TiSi2 [Fddd], randomly placed Zr atoms on Ti sites, 6.2 per 100 lattice sites, or 19% of the Ti sites by DFT (PBEsol) -> density of states at the Fermi level 0.38 states/(eV atom)
bare α-Al2O3(1-102), surface Al atom (bonded to 5 O, and to S of the adsorbate; 0.2 Å below the adsorbate-free surface's top heavy atom) beside intact adsorbed EtSH, coverage 0.82 per nm² by HSE06 ΔSCF on r2SCAN+rVV10 geometries (remark: its lab check passed, but had no case like this; its calibration, in a metal, may not carry over; at best metastable, as a reacted form is lower) -> core-level Al 2p3/2 binding energy (from the vacuum level of the adsorbate-free surface, calibrated to one measured line) 79.07 eV